* GaAs, vacancy–H complex (V(Ga)–H(i)), charge -1, spin 1/2, about Cs symmetry, nucleus: As with 4 Ga at 2.45 to 2.47 Å, 4.15 Å from the atom with the most spin, mean of 2 alike: DD-PBE0 on HSE06 geometries (remark: probably depends on the cell's size; the isotropic part lacks core polarization) ⁷⁵As isotropic hyperfine coupling constant a_iso 4.50 MHz, ⁷⁵As anisotropic HFCC (A∥ − A_iso)/2 9.05 MHz